With GFN1-xTB (tight binding), we obtain for ordered Si<sub>0.125</sub>Ge<sub>0.875</sub> (P-4m2) (uniaxial [001] strain of +3%) a strain energy of 4.702 meV per atom and a σ<sub>uniaxial</sub> (tensile > 0) of 2.124 GPa. With r2SCAN, we obtain for Cu1 I1 Ni2 O6 (R3) a net spin moment of 0.41 Bohr magnetons per atom. With r2SCAN, we obtain for BaPtBiO6 (P-31m) a calculated E<sub>g</sub> of 0.00 eV. Calculations on Ba1 Lu2 O5 Pd1 (P4/mbm) with SevenNet-0 (machine-learned potential) yield an E<sub>f</sub> of -2.75 eV atom⁻¹. With LMBJ, we obtain for CO2 (R-3c) (at 1 GPa) a calculated minimum direct band gap of 10.12 eV. Calculations on K1 Np2 Te6 (Immm) with SevenNet-l3i5 (machine-learned potential) yield a V/N of 34.1 A^3/atom. With rev-vdW-DF2, we obtain for S5 Sn3 Te1 (P3m1) an electronic DOS in a window of about ±0.2 eV centered on the Fermi energy of 0.249 states/eV per atom. Calculations on Cs2LiCrH6 (P-3m1) (spins alternating (0001) planes) with ωB97X yield a largest atomic spin magnetic moment of 2.925 μ_B.